## Fm$\bar{3}$m Al(110) grown on R$\bar{3}$m NaHF$_2$(01$\bar{1}$2)
r2SCAN+rVV10 results
shortest distance across: 1.93 Å
interface dipole: 1.56 eV

## Fm-3m SrF2(111) on P63/mmc LaSeF(10-12), fit 2
r2SCAN+rVV10 with HSE06 band edges results
valence offset (film less substrate): -4.57 eV
conduction offset (film less substrate): 2.06 eV

## Fm$\bar{3}$m Al(111) grown on P6$_3$/mmc Li$_3$P(0001)
r2SCAN+rVV10 results
shortest distance across: 2.48 Å
interface dipole: 1.84 eV

## Pm-3m ScAl3(100) on P42/mnm ZnF2(100), fit 2
r2SCAN+rVV10 with HSE06 band edges results
remark: this method failed a lab check: a barrier's change between two metals on one substrate
electron barrier: 1.10 eV
hole barrier: 5.05 eV

## a-Ga$_{0.6}$Zr$_{0.4}$O$_{1.7}$ on 4H-SiC
r2SCAN with hybrid band edges results
remark: a learned potential made the glass; this method failed a lab check: barrier for electrons
electron barrier: -0.0670 eV

## PTi$_3$ (011) (Pnma)
DFT-PBEsol results
surface energy: 2.3 J/m²

## C$_6$Ga$_3$V$_{16}$Zn$_5$ (P$\bar{6}$m2)
DFT (r2SCAN) results
volume: 12 Å³ per atom

## R-3m Sb(0001) on P63mc GaN(11-20)
r2SCAN+rVV10 results
shortest distance across: 2.16 Å
interface dipole: -0.561 eV

## F$\bar{4}$3m ZnS(110) grown on R$\bar{3}$m RbNdO$_2$(10$\bar{1}$4)
r2SCAN+rVV10 results
work of separation: 0.682 J/m²
shortest distance across: 1.94 Å
interface dipole: 2.83 eV

## Ir(111) on a LiTaO$_3$(10$\bar{1}$0) substrate
r2SCAN+rVV10 with HSE06 band edges results
electron barrier: 1.82 eV

## AgNbO3/NaNbO3 on SrTiO3(001)
a dielectric-dependent hybrid + SOC results
remark: this method failed a lab check: barrier for electrons
electron barrier from the first layer into the second: 0.293 eV

## Ca$_2$O$_4$Pb (Pbam)
DFT (r2SCAN) results
density: 6.04 g/cm³
energy above competing phases: -41 meV/atom
cohesive energy: 4.98 eV/atom

## Pbam Bi$_2$Al$_4$O$_9$(010)/I$\bar{4}$2d CuGaSe$_2$(110) interface
r2SCAN+rVV10 with HSE06 band edges results
valence offset (film less substrate): -2.91 eV
conduction offset (film less substrate): -0.410 eV

## 1L-PtTe$_2$/1L-PtSSe
HSE06 with r2SCAN's spin-orbit shift results
theoretical lower sheet's gap: 2.11 eV
theoretical upper sheet's gap: 0.646 eV

## In$_{0.375}$Ga$_{0.625}$As$_{0.875}$Sb$_{0.125}$/In$_{0.0625}$Al$_{0.625}$Ga$_{0.3125}$As$_{0.1875}$Sb$_{0.8125}$ on InP(001)
HSE06 + SOC results
electron barrier from the first layer into the second: 0.888 eV
hole barrier from the first layer into the second: -0.288 eV
theoretical first layer's gap: 0.502 eV
theoretical second layer's gap: 1.10 eV

## Fm$\bar{3}$m Ca(100) grown on Fm$\bar{3}$m ErAs(100)
r2SCAN+rVV10 results
work of separation: 1.27 J/m²
shortest distance across: 2.87 Å
contact potential: -1.25 eV

## C$_2$HfW (P6$_3$/mmc)
revTPSS results
net magnetic moment: 0.0 μB per atom

## ZnTe(001)–Na interface
r2SCAN with HSE06 band edges results
remark: this method failed a lab check: a barrier's change between two contacts on one III–V crystal; this method failed a lab check: a barrier's change between two nitrides or other such compounds on Si or Ge
electron barrier: 0.268 eV
hole barrier: 1.69 eV

## P42/mnm IrO2(110) on P63/mmc Tb(0001)
r2SCAN+rVV10 results
work of separation: 5.90 J/m²
shortest distance across: 2.17 Å
contact potential: 2.68 eV

## R$\bar{3}$m HgIn(10$\bar{1}$4) grown on P6$_3$mc GaN(10$\bar{1}$0)
r2SCAN+rVV10 results
remark: this method failed a lab check: work of separation
work of separation: 1.35 J/m²

## Ti6SnN3 (Cmcm), compare: mixture
DFT (LDA) results
volume in LDA: 12.41 Å³ per atom
formation energy in LDA: -1.496 eV per atom
largest moment on an atom in LDA: 0.00 μB

## Pnma BeAl$_2$O$_4$(100) grown on I$\bar{4}$2d ZnCN$_2$(100)
r2SCAN+rVV10 results
work of separation: 1.57 J/m²
shortest distance across: 1.94 Å
interface dipole: 0.133 eV

## 1L-PtSSe/1L-HfS$_2$
r2SCAN+rVV10 with HSE06 band edges results
electron barrier from the lower sheet into the upper: 0.924 eV

## Fm-3m ThN(100) on Pnma Ni3B(011)
r2SCAN+rVV10 results
work of separation: 3.51 J/m²
shortest distance across: 1.87 Å
contact potential: -2.45 eV